{"formula": "cubic gallium arsenide (GaAs)", "sg": "F-43m, cubic", "case": "O_As at the As core of the 90° Shockley partial dislocation, Burgers vector 1/6⟨112⟩, line along ⟨110⟩, glide plane (111), core structure: glide set, with the double-period reconstruction, one defect per 16.0 Å of line", "xc": "DFT-r2SCAN", "shortest interatomic distance from O in the bulk crystal (charge state +1) [angstrom]": 2.01, "Löwdin charge of O in the bulk, charge state +1 [e]": -0.67}